First-principles data

(110)-oriented tetragonal CoNi2Cu surface in P4mm, film thickness 7.1 Å by PET-OMat-S (machine-learned potential) => surface energy 2.26 J m⁻²